First-principles data

| formula | symmetry | case | method | remark | result |
|---|---|---|---|---|---|
| decomposition of MoCl₅* into MoCl₄* and Cl* over the Mo/Si-terminated (110) facet of MoSi₂ in its tetragonal phase | - | - | r2SCAN+rVV10//rev-vdW-DF2 | the same calculation in rev-vdW-DF2 missed its lab check | ETS − EIS, with the adsorbed reactant as initial state 0.41 eV; ETS relative to the gas-phase reactant -5.63 eV |
| initially clean NbN(100) after O-for-N substitution at 7.7 nm⁻² | - | removal of one surface atom as NbO2(g), surface area of 0.78 nm² per cell | rev-vdW-DF2//r2SCAN+rVV10 | not checked against measurements; a rebuilt layer, which a real surface needn't reach; an upper bound | E_rem, lowest value among the sites found, any ligands sourced from the surface 7.06 eV |
| half-cell reaction [As(C₂O₄)(OH)₄]⁻ + 2 H⁺ + 2 e⁻ ⇌ [As(C₂O₄)(OH)₂]⁻ + 2 H₂O (aqueous) | - | ligand, in any protonation state: oxalate | ωB97M-V/SMD//B3LYP-D4 with 12 explicit outer waters plus a DLPNO-CCSD(T) correction found without them | the method's mean absolute error on like measurements is 0.08 V | standard redox potential (vs. SHE) 0.66 V |
| gaseous SbFCl | - | name: chlorofluoroantimony | binary-encounter-Bethe (BEB) theory on G0W0 levels//ωB97X-D3(BJ) | not checked against measurements | total ionization cross section at an incident electron energy of 10 eV 0.170 Å²; total ionization cross section at an incident electron energy of 12 eV 0.430 Å²; total ionization cross section at an incident electron energy of 15 eV 1.50 Å²; total ionization cross section at an incident electron energy of 20 eV 3.53 Å²; total ionization cross section at an incident electron energy of 30 eV 6.25 Å²; total ionization cross section at an incident electron energy of 50 eV 8.34 Å² |
| gas-phase dissociation V(NtBu)F3⁺ → V(NtBu)F2 + F⁺ | - | - | ωB97M-V//ωB97X-D3(BJ) | not checked against measurements; the double hybrid and the other functionals disagree; spin-contaminated; the ion is at best metastable | energy change on dissociation at 0 K 12.37 eV |
| the gas-phase ion-pair formation e⁻ + SiF3(iPr-amd) → SiF2(iPr-amd)⁺ + F⁻ + e⁻ | - | iPr-amd: N,N'-diisopropylacetamidinato | ωB97M-V//ωB97X-D3(BJ) | not checked against measurements | 0 K thermochemical threshold energy 8.07 eV |
| the aqueous cleavage of the Si-N bond of Si(NH2)(OH)2-NH2 (a cluster model of silicon nitride) by HF with H3PO4 | - | 3 further explicit waters, etchant at 1 mol/L, its parts already together, associative path | PBE0-D3(BJ)/SMD//B3LYP-D4 | this method missed its lab check; ωB97M-V's Si-N barriers are far below those from measured etch rates | activation free energy at 25 °C (largest rise from the reactants or any earlier minimum) 59.8 kJ mol⁻¹; per-bond log10 TST rate (rate in s⁻¹) for 1 M preassociated etchant at T = 25 °C 2.3 |
| MgO | - | C at the O position (C_O), net magnetization 0 μB (q = +4), 1 μB (q = +3) | DD-r2SCAN | it has rearranged away from the named sites; one charge is never the lowest (negative U); an unsure charge correction; such values missed their lab check | E_rel (q = +4, from the q = +3 geometry) 2.37 eV; Huang–Rhys S of the final charge state +4 after a vertical transition at the geometry of charge state +3 31; ħΩ (charge +4, +4/+3 configuration coordinate) 75 meV; E_rel (q = +3, from the q = +4 geometry) 3.04 eV; Huang–Rhys S of the final charge state +3 after a vertical transition at the geometry of charge state +4 56; ħΩ (charge +3, +4/+3 configuration coordinate) 51 meV |
| interstitial O near the HfSiO₄/Si(001) interface | - | d = 0.5 Å into Si, interface 2, lower Si (001)/HfSiO₄, q = +2: bonded to 3 Si, q = -2: bonded to 2 Si | TASK | one site in one model; a metastable level in HSE06; its rebonding leaves an atom further out short of a bond; the same calculation in HSE06 missed its lab check | (-1/-2) charge transition level above the Si VBM 0.80 eV |
| amorphous oxide of In and Ga in the atomic ratio 2:1 | - | O atom (bonded to 2 In and 1 Ga; 3.98 Å from the defect) at an O vacancy holding one H (charge +1; as H on metal; the missing O was bonded to 2 In and 2 Ga; nearest metals Ga at 1.8 Å, Ga at 2.6 Å, In at 2.7 Å, Ga at 3.5 Å and Ga at 3.5 Å) | LAK on r2SCAN geometries | such values missed their lab check; a learned potential made the glass; includes a lasting rearrangement of the glass | ¹⁷O NMR quadrupolar coupling parameter C_Q 4.55 MHz |
| C | Fd3̄m | V_C at the core of an interstitial Frank partial dislocation, Burgers vector 1/3⟨111⟩, line along ⟨110⟩, fault plane (111), core structure: 5/7 ring, with every atom fourfold, one defect per 10.1 Å of line | HSE06 on r2SCAN geometries | the same calculation in r2SCAN missed its lab check in Si | defect–dislocation interaction energy, attraction counted as positive, Fermi energy 0.15 eV above the valence band edge 6.35 eV; defect–dislocation interaction energy, attraction counted as positive, Fermi energy 4.24 eV above the valence band edge 5.70 eV |
| monoclinic (P21/c) HfO2 with Gd on 12.5% of the cation sites and compensating vacancies on 3.12% of the O sites | - | clamped to the polar phase's (001) plane at -2% biaxial strain, in its own lowest orientation, one quasi-random Hf28Gd4O62 cell | r2SCAN | not checked against measurements | relative energy (polar Pca2_1 film = 0) -17.0 meV per formula unit |
| bare NiSi(010), in the setting Pnma, whose b is the shortest axis | - | surface Ni atom (bonded to H and 4 Si, and to C and B of the adsorbate; 0.2 Å above the adsorbate-free surface's top heavy atom) beside intact adsorbed BMe3, coverage 0.89 per nm² | r2SCAN ΔSCF on r2SCAN+rVV10 geometries | its lab check passed, but had no case like this; the thin slab distorts; the surface is metastable, as it has a lower form | Ni 2p3/2 core-level shift with respect to the substrate line -0.59 eV; initial-state term of ΔEB(Ni 2p3/2) relative to the substrate line -0.56 eV; Ni 2p3/2 final-state shift vs. the substrate line -0.03 eV |
| gaseous GaCl2(NEt2) | - | name: dichloro(diethylamido)gallium | G0W0@ωB97X-D3(BJ)//ωB97X-D3(BJ) | not checked against measurements | binding energy of occupied level 20, counted from the highest, with levels of like energy grouped 24.6 eV; binding energy of occupied level 21, counted from the highest, with levels of like energy grouped 25.0 eV; binding energy of occupied level 22, counted from the highest, with levels of like energy grouped 26.9 eV; binding energy of occupied level 23, counted from the highest, with levels of like energy grouped 27.2 eV; binding energy of occupied level 24, counted from the highest, with levels of like energy grouped 27.3 eV; binding energy of occupied level 25, counted from the highest, with levels of like energy grouped 28.2 eV |
| elementary step Ti(CH₃)Cl₂* → Ti(CH₃)Cl* + Cl* over the silicon-terminated (021) facet of C49-phase TiSi₂ (axis convention a < c < b) | - | - | r2SCAN+rVV10//rev-vdW-DF2 | the same calculation in rev-vdW-DF2 missed its lab check; the surface itself rearranges; the saddle has no imaginary mode on a rigid slab; the barrier may be far too high, as the path may not begin at the reactant's lowest pose; the saddle is mainly another motion than the bond's breaking | ETS − EIS, with the adsorbed reactant as initial state 0.69 eV |
| ordered Hf₀.₅Zr₀.₅O₂ | Pc | Y at the Zr position (Y_Zr), polar orthorhombic phase, Hf and Zr in alternate (001) planes, charge 0, spin 1/2, about C1 symmetry, nucleus: O with 2 Hf at 2.08 to 2.12 Å and 1 Zr at 2.21 Å, 2.71 Å from the atom with the most spin | r2SCAN on HSE06 geometries | a lower, rearranged state exists | ¹⁷O quadrupole coupling constant 0.79 MHz; Voronoi spin population of the atom 0.071 electrons |